First-principles data

According to rev-vdW-DF2, PtGeI4Br2 in No. 1 has a calculated density of 5.84 g/cm3.
At the r2SCAN level, MnFe2O6 in P312 shows a calculated density of 5.20 g/cm3, a formation energy with respect to competing phases of 19 meV per atom and a cohesive energy per atom of 4.88 eV atom⁻¹.
According to r2SCAN, CdCr2SeS3 in Imm2 has a calculated density of 4.61 g/cm3, a formation energy with respect to competing phases of 8 meV per atom and a cohesive energy per atom of 3.74 eV atom⁻¹.
At the r2SCAN level, GaInAu in No. 129 shows a calculated density of 9.92 g/cm3, a formation energy with respect to competing phases of 16 meV per atom, a cohesive energy per atom of 3.14 eV atom⁻¹ and a D(EF) of 0.30 per eV per atom.
At the r2SCAN level, Cr2P2O7 (chromium(II) pyrophosphate) in No. 12 shows a calculated density of 3.57 g/cm3, a formation energy with respect to competing phases of 92 meV per atom and a cohesive energy per atom of 5.30 eV atom⁻¹.
At the r2SCAN+U level, CrInF3 in No. 123 shows a calculated density of 4.89 g/cm3 and a formation energy with respect to competing phases of 155 meV per atom.
According to r2SCAN+rVV10, ordered Rb0.7K0.3Cl in No. 8 has a calculated density of 2.36 g/cm3, a formation energy with respect to competing phases of 63 meV per atom and a cohesive energy per atom of 3.31 eV atom⁻¹.
According to r2SCAN+U, elpasolite NiNaRb2F6 has a calculated density of 4.15 g/cm3.
At the r2SCAN level, BaLiAs in No. 194 shows a calculated density of 4.44 g/cm3 and a cohesive energy per atom of 3.35 eV atom⁻¹.
At the PBE level, CoFeP in No. 189 shows a calculated density of 7.41 g/cm3, a formation energy with respect to competing phases of 14 meV per atom, a cohesive energy per atom of 5.01 eV atom⁻¹ and a D(EF) of 0.27 per eV per atom.
According to r2SCAN, Fe2Ca3O6 in No. 139 has a calculated density of 4.01 g/cm3, a formation energy with respect to competing phases of 31 meV per atom and a cohesive energy per atom of 5.50 eV atom⁻¹.
At the PBEsol level, CsBF4 (cesium fluoborate) in No. 62 shows a calculated density of 3.42 g/cm3. In the lab, it shows a density of 3.305 g/cm³ (barite type).
According to r2SCAN+rVV10, Cs2CuCoC6N6 in No. 225 (spin-restricted) has a calculated density of 3.23 g/cm3 and a cohesive energy per atom of 5.42 eV atom⁻¹.
According to r2SCAN, NpBa2LiO6 in No. 225 has a calculated density of 6.96 g/cm3, a formation energy with respect to competing phases of -18 meV per atom and a cohesive energy per atom of 5.65 eV atom⁻¹.
At the r2SCAN level, Cu2CaS2 in No. 164 shows a calculated density of 4.49 g/cm3, a formation energy with respect to competing phases of 17 meV per atom and a cohesive energy per atom of 4.26 eV atom⁻¹.
According to r2SCAN, LaYOs4P4 in Cmmm has a calculated density of 10.87 g/cm3, a cohesive energy per atom of 6.24 eV atom⁻¹ and a D(EF) of 0.38 per eV per atom.
According to r2SCAN+rVV10, γ′-GaNi3 has a calculated density of 9.30 g/cm3, a formation energy with respect to competing phases of -29 meV per atom, a cohesive energy per atom of 4.73 eV atom⁻¹ and a D(EF) of 0.51 per eV per atom.
At the r2SCAN+U level, Tl2MnF6 in Fm-3m shows a calculated density of 6.27 g/cm3.
At the r2SCAN level, AlO(OH) in Pmn21 shows a calculated density of 3.54 g/cm3 and a formation energy with respect to competing phases of 26 meV per atom. Experiment gives AlO(OH) (Pmn21) a density of 3.533 g/cm³ (δ).
According to r2SCAN+rVV10, ZrIrTe in P4/nmm has a calculated density of 10.63 g/cm3, a cohesive energy per atom of 6.12 eV atom⁻¹ and a D(EF) of 0.354 per eV per atom.
At the r2SCAN level, TaThN3 in No. 167 shows a calculated density of 11.54 g/cm3, a formation energy with respect to competing phases of 28 meV per atom and a cohesive energy per atom of 7.34 eV atom⁻¹.
According to r2SCAN+U, scheelite-type BiLiF4 has a calculated density of 6.22 g/cm3 and a formation energy with respect to competing phases of -1 meV per atom.
At the PBE level, EuBa2I4Br2 in No. 2 shows a calculated density of 3.74 g/cm3, a formation energy with respect to competing phases of 48 meV per atom and a cohesive energy per atom of 3.40 eV atom⁻¹.
At the PBE level, Mn2CrC2 in No. 62 (spin-restricted) shows a calculated density of 7.32 g/cm3, a cohesive energy per atom of 5.58 eV atom⁻¹ and a D(EF) of 0.794 per eV per atom.